Computed values

At the PET-OMat-S (machine-learned potential) level, Be₃Mn₄Si₃O₁₂Se (P4̄3n) (remark: not the ground state) shows a bulk modulus of 111 GPa. At the PET-MAD-S 1.6 (machine-learned potential) level, Zn substituting for Ga in MgHfRhGa (F-43m) (1 in 8) shows a substitution energy of 0.15 eV.